## BaAlSiF (P4/nmm), (101) surface, 11.5 Å film
r2SCAN meta-GGA results
remark: doubtful: the gap is so narrow that the bands may be crossed or inverted
calculated band gap: 0.1 eV

## FeCu3Sb4Te4 (Pm)
PBEsol+DMFT results
remark: not the ground state
largest lasting moment of a d shell in the paramagnet: 2.532 μB
largest instantaneous moment of a d shell: 2.680 μB